Calculated properties

Fe migration by the vacancy mechanism in Ni2Al3 (space group P-3m1) (on Ni's site, paired with a vacancy of Ni) was studied in RPBE on r2SCAN geometries, where its magnetic moment of Fe (in the lowest state) equals 0.58 μB.
A Fe_{Ta} center in Ta2C (tantalum hemicarbide) (space group No. 164) was studied in RPBE on r2SCAN geometries, where its magnetic moment of Fe equals 2.20 μB.